Computed values

monoclinic CdHg2Zn2S5 (space group Cm) by r²SCAN -> hole effective mass (harmonic mean over directions) 0.292 m_e, mixing energy relative to Hg3Zn2S5 and Cd3Zn2S5 in the Cm structure 0.956 meV per atom
rhombohedral Ga4Al4P7As (space group R3m) by r²SCAN+D3(BJ)-ATM -> calculated maximum gap around the Fermi energy 1.400 eV, calculated energy gap between occupied and unoccupied states 1.400 eV
triclinic Mo2V2S7Se (space group P1), Bi-for-Mo substitution (next to 5 S and 1 Se), substituted fraction x = 1/4 by r²SCAN+D3(BJ) -> D(E) averaged from about 0.4 eV below to about 0.4 eV above EF 0.455 states/eV per atom
monoclinic Cd2ZnTe3 (space group C2), (100) slab, 13.5 Å thick film by r²SCAN -> calculated direct gap Eg,dir 1.763 eV